First-principles data

orthorhombic AuCsSe in #63, biaxial ε∥ = +2.25%, (001) plane
functional: PBEsol
CBM effective mass: 0.36 m_0